Simulation summary

At the r2SCAN level, the (10-11) surface of Cs2Ba(TeO3)2 (R-3m) shows a γ_surf of 0.16 J m-2.
At the r2SCAN level, the (010) face of RuMo2Se4 (P-1) shows a γ_surf of 0.31 J m-2.
According to r2SCAN, the (010) face of K3PS4 (Pnma) has a γ_surf of 0.24 J m-2.
At the r2SCAN level, the (201) face of LiBa3Zr5Ta3O21 (Cmc21) shows a γ_surf of 1.21 J m-2.
At the r2SCAN level, the (114) surface of Fe5Ga2Si (I4/mmm) shows a γ_surf of 1.51 J m-2.
At the r2SCAN+rVV10 level, the (111) face of Zr2CuSi4 (Cmcm) shows a γ_surf of 2.06 J m-2.
At the r2SCAN level, the (110) face of LaCu4Al (Cmmm) shows a γ_surf of 1.27 J m-2.
At the r2SCAN+rVV10 level, the (001) face of Ba3Bi5 (Fdd2) shows a γ_surf of 0.48 J m-2.
At the r2SCAN level, the (01-12) surface of Nb4W2Mo3 (P-3m1) shows a γ_surf of 3.02 J m-2.
According to r2SCAN, the (105) face of Sc3SbTe2 (Immm) has a γ_surf of 0.54 J m-2.
According to r2SCAN+rVV10, the (10-11) surface of CaAu8Bi3 (R3m) (remark: perhaps lowered by a distortion) has a γ_surf of 0.99 J m-2.
According to r2SCAN+rVV10, the (0001) face of ScMgSbTe (P63mc) has a γ_surf of 0.76 J m-2.
At the r2SCAN+U level, the (201) face of Ni2CrO2(BO3) (Pbam) (remark: may be polar) shows a γ_surf of 1.48 J m-2.
At the r2SCAN level, the (001) face of BaNi2P2 (I4/mmm) (no spin) shows a γ_surf of 0.78 J m-2.
According to r2SCAN, the (101) face of TiGaAl2 (I4/mmm) has a γ_surf of 1.74 J m-2.
According to r2SCAN, the (110) face of Hf4CN (Imma) has a γ_surf of 1.84 J m-2.
At the r2SCAN+rVV10 level, the (01-12) face of Na3HgBi (R3m) (remark: may be polar) shows a γ_surf of 0.40 J m-2.
According to r2SCAN, the (103) face of MgNi5B2 (Immm) (no spin) has a γ_surf of 1.93 J m-2.
At the r2SCAN level, the (011) face of RhSi (Pnma) shows a γ_surf of 1.58 J m-2.
According to r2SCAN, the (001) surface of In6S7 (P21/m) (remark: may be polar) has a γ_surf of 0.36 J m-2.
According to r2SCAN, the (100) face of BaTi2O5 (Pnma) has a γ_surf of 0.80 J m-2.
Experiment gives In (I4/mmm) a mean surface energy of 0.6 J/m². At the r2SCAN+rVV10 level, the (100) face of In (Fm-3m) shows a γ_surf of 0.54 J m-2.
At the r2SCAN level, the (0001) face of Sc4C (P-3m1) shows a γ_surf of 1.00 J m-2.
According to r2SCAN+rVV10, the (100) face of AlSb (F-43m) has a γ_surf of 0.99 J m-2.
According to r2SCAN, the (061) face of BaMg4Si2 (Cmmm) has a γ_surf of 0.77 J m-2.
According to r2SCAN, the (10-11) surface of BaSnSi3O9 (P-6c2) (remark: perhaps lowered by a distortion) has a γ_surf of 1.48 J m-2.
At the r2SCAN level, the (10-12) face of Nb2MnFe3 (P63/mmc) shows a γ_surf of 2.71 J m-2.
At the r2SCAN+rVV10 level, the (102) face of In2SnS (I-42d) shows a γ_surf of 0.57 J m-2.
At the r2SCAN+rVV10 level, the (11-26) surface of Zr6CN3 (R3) shows a γ_surf of 2.48 J m-2.
According to r2SCAN+rVV10, the (010) face of K2SnSe3 (P-1) has a γ_surf of 0.26 J m-2.
At the r2SCAN level, the (011) face of double perovskite Sr2MnTeO6 (P21/c) shows a γ_surf of 1.16 J m-2.
According to r2SCAN, the (110) face of Ca3Ga4O9 (Cmm2) has a γ_surf of 1.35 J m-2.